DFT results

monoclinic HfO2 (P21/c), N on O's site next to a vacancy of O, charge 0, spin 1/2, on the O site with 4 Hf at a mean 2.20 Å and the O site with 3 Hf at a mean 2.08 Å, about C1 symmetry, nucleus: Hf with 5 O at 2.05 to 2.25 Å and 1 N at 2.08 Å, 3.44 Å from the atom with the most spin by r2SCAN on HSE06 geometries (remark: hardly checked against measurements for such a metal; the orbital term is left out, and may be large; the isotropic part lacks core polarization) => isotropic component of the ¹⁷⁷Hf hyperfine tensor 38.1 MHz, dipolar ¹⁷⁷Hf hyperfine coupling constant T (A∥ = a_iso + 2T) 6.91 MHz